First-principles data

| compound | space group | system | theory | mean NN distance [Å] | slab thickness d between the centres of the outermost atoms [Å] | separation of the closest pair of atoms [Å] |
|---|---|---|---|---|---|---|
| trigonal Ga2CO(11-20) slab | P3m1 | 9.9-Å-thick slab | GGA-PBEsol | 1.926 | 8.624 | 1.888 |